## silicon-rich hydrogenated amorphous silicon nitride (SiN:H) with 13% H (modelled as Si52N56H16), reaction Si-H + HCl → Si-Cl + H2 of one molecule with one Si-H bond, at one 1.49 Å bond picked as typical, with the attacked Si bonded to 1 H, 1 N and 2 Si, and the leaving H to 1 Si
rev-vdW-DF2 on r²SCAN+rVV10 geometries results
remark: the same calculation in r2SCAN+rVV10 missed its lab check on reaction energies; the glass is a bond-switching model
reaction energy (relative to the gas-phase molecule and pristine glass, by-product in the gas phase, negative if exothermic): -0.21 eV

## HfZrO4 (Pc), C on O's site next to W on Hf's site, polar orthorhombic phase, Hf and Zr in alternate (001) planes, charge -1, spin 1/2, on the O site with 1 Hf and 2 Zr at a mean 2.11 Å, about C1 symmetry, nucleus: Zr with 6 O at 2.10 to 2.28 Å and 1 C at 2.15 Å, 3.53 Å from the atom with the most spin
DD-PBE0 on HSE06 geometries results
remark: not checked against measurements
e²qQ/h (⁹¹Zr): -24.4 MHz

## Si(110), with one H on each top Si atom, etch step (*Si)(*SiH)2Si• + SF4(g) → (*Si)(*SiH)2SiF + SF3(g) (the dangling bond taking F from SF4), 1.25 nm² cell
transition-state theory on HSE06-D3(BJ)//r²SCAN+rVV10 with a CCSD(T) cluster correction results
remark: this method missed its lab check on barriers; semilocal DFT tends to lower or remove radicals' barriers
log₁₀ of the barrier-crossing rate (s⁻¹ per free site) from the gas phase at 25 °C and 1 Torr: -5.3
log₁₀ of the barrier-crossing rate (s⁻¹ per free site) from the gas phase at 250 °C and 1 Torr: -2.2
log₁₀ of the barrier-crossing rate (s⁻¹ per free site) from the gas phase at 600 °C and 1 Torr: -0.4
log10 of the rate constant in s⁻¹ for passage from the adsorbed state through the TS at 25 °C: 4.6

## reaction Co(tmeda)Cl2* → Co(CH3N(CH3)CH2CHN(CH3)CH3)Cl2* + H* on Si-terminated CoSi2(111) precovered with 6.1 Co per nm², 1.49 nm² cell, tmeda: tetramethylethylenediamine
optB88-vdW//rev-vdW-DF2 results
remark: the same calculation in rev-vdW-DF2 missed its lab check on clean surfaces' barriers; an adsorbed state may be short-lived; the barrier may be too high, as the path starts above the reactants' lowest state
activation energy from the adsorbed reactant: 1.35 eV

## monoclinic ZrO2 (P21/c), Sc on Zr's site next to a vacancy of O, charge 0, spin 1/2, on the O site with 3 Zr at a mean 2.09 Å, about C1 symmetry, nucleus: Zr with 7 O at 2.06 to 2.27 Å, 3.4 Å from the atom with the most spin
HSE06 results
remark: hardly checked against measurements for such a metal; much of the isotropic part may be the PAW potential's error; the isotropic part is numerically unsure by about 3 MHz; the orbital term is left out, and may be large; the isotropic part lacks core polarization
⁹¹Zr Fermi contact term A_iso: -8.74 MHz

## amorphous InGaZnO_x (In/Ga/Zn molar ratio 5/1/6), O atom (bonded to 1 In and 3 Zn; 3.02 Å from the defect) at two interstitial H from a split H2 (charge 0; as one H on metal and a hydroxyl; the metals nearest to either H are Zn at 1.7 Å, Zn at 1.8 Å, In at 2.7 Å, Zn at 2.7 Å and Zn at 2.7 Å)
HSE06 on r²SCAN geometries results
remark: such values missed their lab check; a learned potential made the glass
¹⁷O quadrupolar coupling constant C_Q: 1.45 MHz

## Mg(η5-C5H5)2 on clean titanium (0001), molecular adsorption, coverage 0.84 nm⁻²
r²SCAN+rVV10 results
remark: this method missed its lab check; the slab's magnetism is unchecked; the slab's magnetism is probably much exaggerated; at best metastable, as a reacted form is lower in r2SCAN+rVV10
adsorbate binding energy Eb (more negative = stronger binding): -3.12 eV

## H2O2-induced oxidation in water of the Cd–Se linkage in a Cd(OH)(H2O)2–SeH cluster representing CdSe, microsolvated by 3 additional H2O, etchant at 1 M, multistep oxidative route, not the lowest identified
r²SCAN-D4/SMD//B3LYP-D4 results
remark: this method missed its lab check; the vibrations don't confirm a saddle; the metal has fewer neighbors than in many solids, so may react far more easily than its film; the metal may hold too few waters; ωB97M-V's barriers on metals are below measured ones
activation free energy at 25 °C (largest rise from the reactants or any earlier minimum): 58.7 kJ mol⁻¹

## bare Mo(110) surface, band of the rock of CH3 bonded to C (mixed with the skeletal bend at CH bonded to two C and N; the 7th highest in wavenumber of 8 such; one mode per cell) at the reacting site after the step SiH3(NiPr2) → SiH3* + NiPr2*, slab model with a cell area of 1.1 nm²
r²SCAN+rVV10 results
remark: not checked against measurements; the product may have lower forms
per-cell infrared absorption intensity for light polarized normal to the surface: 0.9 km/mol

## Si0.5Ge0.5 biaxially strained to match the underlying Si(001) substrate, Si atom (bonded to 1 H at 1.61 Å, 1 Si at 2.31 Å and 3 Ge at 2.36 to 2.62 Å; bonded to the added H; 8.0 Å into the Si0.5Ge0.5 from the other interface) at interstitial H (charge -1; 7.9 Å into the Si0.5Ge0.5 from the interface) in a stack
HSE06 results
remark: one small model of the interface
ground-state IAO charge of Si: 0.14 e

## the reaction 3 Mo(C6H6)2(g) + SiHCl3(g) + H2(g) → Mo3Si(s) + 6 C6H6(g) + 3 HCl(g)
ωB97M-V with measured sublimation enthalpies and rev-vdW-DF2's formation energy of the solid results
remark: this method missed its lab check
reaction enthalpy ΔH at T = 298 K: -5.45 eV

## NaCl-type ZnO with 4 Be substituted for Zn per 16 formula units, single quasirandom supercell, lattice fixed at its zero-stress parameters, P1 symmetry, a ≤ b ≤ c in pseudocubic notation, single-domain state at 0 K
PBEsol results
remark: the same calculation in r2SCAN+rVV10 missed its lab check; the rock-salt cell is probably only metastable; the rock-salt cell is far from its ideal form; functionals give different forms of the rock-salt cell
⟨εs⟩: 17.0
static εr (E ∥ a): 15.9
b-axis static k value: 15.3
zero-frequency relative permittivity for E ∥ c: 19.8

## H2O adsorbed on Ru(10-15) precovered with 1.8 PhEt per nm², 1.69 nm² cell, PhEt: ethylbenzene
rev-vdW-DF2 results
d_min(O–Ru), adsorbate O to surface Ru: 2.32 angstrom
d_O–H of the adsorbed species: 0.99 angstrom

## one HF molecule on free-standing graphene with a 16-atom hole (four rings, fused as in pyrene) whose 10 rim atoms are replaced by O
HSE06-D3(BJ) on r²SCAN+rVV10 geometries results
remark: r2SCAN+rVV10 missed its lab check on the few such cases measured
E_ads (physisorption, negative = bound): -0.189 eV

## protonolysis reaction RhCl3 + CH3C(O)OH → Rh(CH3C(O)O)Cl2 + HCl in the gas phase
PW6B95-D3(BJ)//ωB97X-D3(BJ) results
remark: the same calculation in ωB97M-V missed its lab check on activation energies; a ground state's spin is unsure
enthalpic barrier at 298 K from infinitely separated reactants along the singlet reaction path: -29.1 kJ mol⁻¹

## Ti_W in free-standing monolayer 2H-WTe2
r²SCAN+rVV10 results
remark: such values missed their lab check
ε(2−/−) − Ev: 1.16 eV
Ec − ε(2−/−): 0.01 eV
CTL (-1/-2) w.r.t. vacuum: -3.72 eV

## transition state 2 of the aqueous-phase Si(OH)3-OSi(OH)3 + HF reaction (Si–O scission, cluster model of SiO2), 4 further explicit waters, etchant at 1 mol/L, associative path; at this point: H transfer
ωB97M-V/SMD//B3LYP-D4 results
Si–O(leaving group) Wiberg bond index: 0.40
intrinsic atomic orbital partial charge on the central silicon atom: 1.93 e
q_IAO(leaving O): -0.90 e

## gaseous GaMePh, name: methyl(phenyl)gallium
CCSD(T)//ωB97X-D3(BJ) results
remark: not checked against measurements
VIE: 6.96 eV
adiabatic ionization energy: 5.88 eV
VEA: 0.88 eV
EA_ad: 1.34 eV
vertical electron detachment energy of the anion: 1.71 eV

## amorphous ternary oxide containing indium and zinc in a mole ratio of 5 to 1, O atom (bonded to 2 In and 1 Zn; 2.96 Å from the defect) at interstitial H (charge +1; as a hydroxyl; nearest metals In at 2.5 Å, In at 2.6 Å, In at 2.7 Å, In at 2.8 Å and Zn at 2.9 Å)
r2SCAN results
remark: such values missed their lab check; a learned potential made the glass
¹⁷O quadrupolar coupling constant C_Q: -3.82 MHz
asymmetry parameter η of the electric field gradient tensor: 0.62

## the aqueous cleavage of the Si-O bond of Si(OH)2F-OSiH3 (a cluster model of SiO2) by H3PO4, 2 further explicit waters, etchant at 1 mol/L, associative path
ωB97M-V/SMD//B3LYP-D4 results
remark: this method missed its lab check; the change with temperature is unreliable
activation free energy at 80 °C (largest rise from the reactants or any earlier minimum): 67.2 kJ mol⁻¹
base-10 logarithm of the per-bond Eyring rate in s⁻¹ at 80 °C and an etchant concentration of 1 mol L⁻¹: 2.9
activation free energy at 160 °C (largest rise from the reactants or any earlier minimum): 84.2 kJ mol⁻¹
base-10 logarithm of the per-bond Eyring rate in s⁻¹ at 160 °C and an etchant concentration of 1 mol L⁻¹: 2.8

## beta-Ga2O3 (#12), V_O-Ca_Ga pair, CN(Ga site) = 4 O at 1.84 Å on average, CN(O site) = 3 Ga at 1.91 Å on average, total moment 2 μ_B in the +3 charge state and 1 μ_B in the +2 charge state
HISS results
remark: the host also self-traps holes; such barriers missed their lab check, and real ones can be far lower
classical h⁺ capture barrier (CCD curve crossing, q_initial = +2): 0.05 eV
Marcus barrier height for hole trapping at the defect with charge +2: 0.06 eV

## an O vacancy near the interface of amorphous Al2O3 on monolayer WSe2, 5.8 Å into the amorphous Al2O3 from interface 1, at a site bonded to 4 Al
TASK results
remark: one site in one model; a metastable level in HSE06; the same calculation in HSE06 missed its lab check
E(+1/0) − Ev, 1L-WSe2: 1.17 eV

## antipolar orthorhombic (Pbca) Hf0.5Zr0.5O2 with Er on 6.25% of the cation sites and compensating vacancies on 1.56% of the O sites, clamped to the polar phase's (001) plane at -2% biaxial strain, in its own lowest orientation, one quasi-random Hf15Zr15Er2O63 cell
LDA results
remark: not checked against measurements; 4f levels left out
computed E_gap (counting any defect levels): 3.5 eV

## reaction NbI5(g) + SiHCl3(g) → Nb(SiCl3)I4(g) + HI(g)
transition-state theory with Eckart tunneling on r²SCAN-D4//ωB97X-D3(BJ) results
remark: not checked against measurements
log10 k_HPL at 100 °C (k in cm³/molecule/s): -31.1
log10 k_HPL at 200 °C (k in cm³/molecule/s): -28.0
log10 k_HPL at 300 °C (k in cm³/molecule/s): -25.9
log10 k_HPL at 400 °C (k in cm³/molecule/s): -24.5